First-principles data

When the etch step (*O)3Si(CH3) + HCl(g) → (*O)3SiCl + CH4(g) (HCl replacing CH3) on amorphous SiO2 with 4.1 Si-CH3 per nm² (at the Si that starts bonded to O at 1.61, O at 1.64, O at 1.66 and C at 1.84 Å, whose 1.84 Å bond breaks, 1.45 nm² cell) is calculated with r²SCAN+rVV10 (remark: may include the release of crowding strain; one patch of a glass that a learned potential made; one site of one small amorphous model), the top of the slab's occupied states relative to vacuum at the end of the step, with any evolved gas removed is -7.39 eV, the position of the slab's lowest empty electronic level after the step and loss of any gaseous product (vacuum level set to zero) is -1.39 eV and the post-reaction outward dipole of the simulation cell minus that of the pre-reaction surface (any gas-phase product excluded) is -0.23 e Å.